Computed values

When orthorhombic Rh5Mg (No. 65) is calculated with PBEsol, the lowest optical phonon at the zone centre (negative if imaginary) is 133.6 cm⁻¹.
We ran MACE-MPA-0 (machine-learned potential) on monoclinic Sc6Bi2SbS3 (No. 12) (uniaxially strained by +1.6% along [010]) and found that its lowest optical phonon at the zone centre (negative if imaginary) is 65.83 cm⁻¹.
When rhombohedral Sb2S2Se (No. 166) (under 3 GPa) is calculated with rVV10, the lowest optical phonon at the zone centre (negative if imaginary) is 58.08 cm⁻¹.
When tetragonal NiFeSe2 (No. 115) is calculated with rVV10 (remark: not the ground state), the lowest optical phonon at the zone centre (negative if imaginary) is 114.3 cm⁻¹.
We ran PET-OMat-S (machine-learned potential) on monoclinic ordered Pb2Si0.5Ge2.5 (No. 8) and found that its lowest optical phonon at the zone centre (negative if imaginary) is 25.85 cm⁻¹.
We ran PET-OMat-S (machine-learned potential) on tetragonal Mo2IrNi (No. 139) and found that its lowest optical phonon at the zone centre (negative if imaginary) is 138.5 cm⁻¹.
We ran MACE-MPA-0 (machine-learned potential) on tetragonal TiW2Al2 (No. 127) and found that its lowest optical phonon at the zone centre (negative if imaginary) is 76.54 cm⁻¹.
We ran HSE12s on hexagonal NiCu2Sn2 (No. 187) (keeping the PdCu2Sn2 lattice) and found that its lowest optical phonon at the zone centre (negative if imaginary) is 67.83 cm⁻¹.
We ran PBEsol on trigonal YAu2AgGa2 (No. 164) and found that its lowest optical phonon at the zone centre (negative if imaginary) is 57.73 cm⁻¹, its resistivity from phonons at 300 K (in the basal plane) is 26.68 μΩ cm, its resistivity from phonons at 300 K (along c) is 40.60 μΩ cm, its electron-phonon coupling constant λ is 0.901 and its electrons' mean free path at 300 K is 4.263 nm.
We ran HSE06+D3 on rhombohedral Sr2TeBr2 (No. 166) and found that its lowest optical phonon at the zone centre (negative if imaginary) is 53.21 cm⁻¹.
We ran HSE06 on rhombohedral Ba2OsBiO6 (No. 148) (under 1.5 GPa) (remark: not the ground state) and found that its lowest optical phonon at the zone centre (negative if imaginary) is 34.79 cm⁻¹.
Experimentally, unstrained ZnO (2H, P63mc) has an electronic permittivity of 3.72. Experimentally, unstrained ZnO (P63mc) has a refractive index of 2.008 (298 K). Experimentally, unstrained ZnO (hexagonal, P63mc) has a size of the birefringence of 0.016 (at 589 nm). When rock-salt ZnO (No. 225) ([111] axis strained by -1.5%, remaining dimensions unchanged) is calculated with r²SCAN, the lowest optical phonon at the zone centre (negative if imaginary) is 252.6 cm⁻¹, the mean electronic relative permittivity is 4.726, the long-wavelength refractive index (mean over directions) is 2.174 and the birefringence (extraordinary less ordinary index) is -0.012.
When tetragonal TaMnRh2 (No. 123) is calculated with PBEsol, the lowest optical phonon at the zone centre (negative if imaginary) is 144.6 cm⁻¹.
When WMoAl2 (Pm) is calculated with PBEsol, the lowest optical phonon at the zone centre (negative if imaginary) is 122.0 cm⁻¹, the electron-phonon coupling constant λ is 0.468 and the electrons' mean free path at 300 K is 5.570 nm.
We ran r²SCAN on TaSi (Pnma) (+0.5% uniaxial strain along [001]) and found that its lowest optical phonon at the zone centre (negative if imaginary) is 98.65 cm⁻¹.
When tetragonal MgAg4Zn2Ga (No. 123) is calculated with HSE06 (remark: doubtful: it relaxed to a cell whose proportions differ from the given one's by over 8%), the lowest optical phonon at the zone centre (negative if imaginary) is 32.83 cm⁻¹.
When BaLaCuSe3 (Cmcm) is calculated with PBEsol, the lowest optical phonon at the zone centre (negative if imaginary) is 42.41 cm⁻¹, the mean electronic relative permittivity is 7.654 and the long-wavelength refractive index (mean over directions) is 2.767.
When tetragonal TiCoPtGa (No. 119) (under 8 GPa) is calculated with PBEsol, the lowest optical phonon at the zone centre (negative if imaginary) is 143.2 cm⁻¹.
When CsRbSn2O3 (R-3m) (-1.6% biaxial strain in the (10-10) plane) is calculated with HSE06, the lowest optical phonon at the zone centre (negative if imaginary) is 47.62 cm⁻¹.
We ran PET-OMAD-S (machine-learned potential) on tetragonal PbLaO2Br (No. 107) and found that its lowest optical phonon at the zone centre (negative if imaginary) is 57.51 cm⁻¹.
When orthorhombic MoPdGeSi (No. 31) is calculated with HSE06, the lowest optical phonon at the zone centre (negative if imaginary) is 104.4 cm⁻¹.
We ran HSEsol on TaSi2C3 (P3m1) (+1% uniaxial strain along [0001]) and found that its lowest optical phonon at the zone centre (negative if imaginary) is 55.93 cm⁻¹.
When monoclinic CaMg5Se6 (No. 12) (under 4 GPa) is calculated with r²SCAN, the lowest optical phonon at the zone centre (negative if imaginary) is 107.5 cm⁻¹, the mean electronic relative permittivity is 5.721 and the long-wavelength refractive index (mean over directions) is 2.392.
When tetragonal MgAuCu2 (No. 139) is calculated with PBEsol, the lowest optical phonon at the zone centre (negative if imaginary) is 129.7 cm⁻¹, the resistivity from phonons at 300 K (in the basal plane) is 4.217 μΩ cm, the resistivity from phonons at 300 K (along c) is 3.678 μΩ cm, the electron-phonon coupling constant λ is 0.218 and the electrons' mean free path at 300 K is 21.37 nm.